DFT results

compound	space group	functional	result
SrAuGe	#194	r²SCAN	mean Bader atomic volume of strontium 19.6 Å^3; mean Bader atomic volume of gold 30.6 Å^3; mean Bader atomic volume of germanium 26.2 Å^3
LaBO3	#40	r²SCAN	mean Bader atomic volume of lanthanum 18.8 Å^3; mean Bader atomic volume of boron 1.8 Å^3; mean Bader atomic volume of oxygen 16.1 Å^3
Th2CuAuAl6	#99	r²SCAN	mean Bader atomic volume of thorium 24.1 Å^3; mean Bader atomic volume of copper 24.3 Å^3; mean Bader atomic volume of gold 33.5 Å^3; mean Bader atomic volume of aluminum 14.8 Å^3
KLiZn2O3	P42/mnm	r²SCAN	mean Bader atomic volume of potassium 18.0 Å^3; mean Bader atomic volume of lithium 2.6 Å^3; mean Bader atomic volume of zinc 10.9 Å^3; mean Bader atomic volume of oxygen 14.9 Å^3
Pt8Zn2Al	C2/m	r²SCAN	mean Bader atomic volume of platinum 17.2 Å^3; mean Bader atomic volume of zinc 10.0 Å^3; mean Bader atomic volume of aluminum 5.1 Å^3
MgRhPd2B	#123	r²SCAN	mean Bader atomic volume of magnesium 6.0 Å^3; mean Bader atomic volume of rhodium 19.6 Å^3; mean Bader atomic volume of palladium 19.1 Å^3; mean Bader atomic volume of boron 6.1 Å^3
Sc2Ni3	#71	r²SCAN	mean Bader atomic volume of scandium 11.2 Å^3; mean Bader atomic volume of nickel 17.4 Å^3
Y2HfZrAs4	#10	r²SCAN	mean Bader atomic volume of yttrium 15.3 Å^3; mean Bader atomic volume of hafnium 14.6 Å^3; mean Bader atomic volume of zirconium 14.7 Å^3; mean Bader atomic volume of arsenic 29.1 Å^3